Simulation summary

Crystal, Space group, Functional, Directionally averaged hole effective mass (harmonic mean) [m0]
Mg5STe5Zn, P3m1, PBEsol, 0.461